Simulation summary

LaYFe2O6 [P4/mmm] by DFT-PBE → volumetric mass density 6.469 g cm⁻³, mean nearest-neighbour (NN) spacing 2.067 Å, lattice constant a 5.412 Å, c-axis lattice parameter 3.817 Å, average Fe-site bond length (6 nearest neighbors) 1.912 Å